At the LDA level, MgCdZn2 (space group I-4m2) shows an average DOS within approximately ±0.2 eV of the Fermi level of 0.307 states/eV per atom and a mean Fermi velocity ⟨vF⟩ of 11.88 10⁵ m/s.
According to vdW-DF2, LaCu (space group R3̄m) has an average DOS within approximately ±0.2 eV of the Fermi level of 1.401 states/eV per atom.
At the GGA-PBEsol level, CuBi₂VO₆ (space group C2/m) shows an average DOS within approximately ±0.2 eV of the Fermi level of 0.260 states/eV per atom.
According to vdW-DF-cx, VSn₂Se₆ (space group R3̄) (remark: not the ground state; doubtful) has an average DOS within approximately ±0.2 eV of the Fermi level of 0.573 states/eV per atom.
At the r²SCAN level, ordered Zr₀.₅Hf₁.₅Ta (space group P4/mmm) shows an average DOS within approximately ±0.2 eV of the Fermi level of 1.664 states/eV per atom, an unscreened plasma energy averaged over polarisation directions of 5.703 eV, a Drude plasma frequency for light polarized in the basal plane of 6.484 eV, an ωp ∥ c of 3.672 eV, an orientationally averaged ρλ figure of merit of 6.299 10⁻¹⁶ Ω m² and a resistivity–mean free path product in the basal plane of 4.830 10⁻¹⁶ Ω m².
According to r²SCAN+SOC, Cu₃P₂ (space group P4̄m2) has an average DOS within approximately ±0.2 eV of the Fermi level of 0.387 states/eV per atom.
According to SCAN+rVV10, TiNbAlC (space group P6̄m2) has an average DOS within approximately ±0.2 eV of the Fermi level of 0.339 states/eV per atom.
According to r²SCAN+rVV10, Mn₂AlPb (space group I4mm) has an average DOS within approximately ±0.2 eV of the Fermi level of 0.730 states/eV per atom and a mean Fermi velocity ⟨vF⟩ of 1.934 10⁵ m/s.
At the GGA-PBEsol level, Mg4YSc3Ir2 (space group Amm2) (-2.25% biaxial strain in the (010) plane) shows an average DOS within approximately ±0.2 eV of the Fermi level of 0.537 states/eV per atom, a strain energy of 5.044 meV atom⁻¹ and an average in-plane stress (tensile positive) of -1.898 GPa.
At the GGA-PBEsol level, Cu₅As (space group Cmmm) (fixed Fe₅As cell) shows an average DOS within approximately ±0.2 eV of the Fermi level of 0.277 states/eV per atom.
At the r²SCAN level, Ga₂AlP₂As (space group P3̄m1) (under 4.5 GPa) shows an average DOS within approximately ±0.2 eV of the Fermi level of 0.376 states/eV per atom.
At the HSEsol level, TiAl (space group Pm-3m) (on the lattice of FeAl) shows an average DOS within approximately ±0.2 eV of the Fermi level of 0.419 states/eV per atom and a mean Fermi velocity ⟨vF⟩ of 6.124 10⁵ m/s.